With r2SCAN meta-GGA, we obtain for rhombohedral Hf<sub>3</sub>Zr<sub>9</sub>O<sub>4</sub> [R32] a K<sub>0</sub> of 145 GPa.
Calculations on monoclinic gallium(III) telluride [Cc] with r2SCAN+rVV10 yield a K<sub>0</sub> of 31 GPa.